{"compound": "CuHF3", "space_group": "P2_1/c", "method": "r2SCAN+U", "largest spin moment within a sphere [μB]": 0.80, "best other order less best altermagnet [meV per magnetic atom]": -0.5}